Computed values

Task: estimate the PBE0 result for perovskite potassium nickel trifluoride (#221).
Answer: theoretical bandgap energy 7.00 eV
As measured, it has a band gap of 6.2 eV (cubic perovskite, approximate value).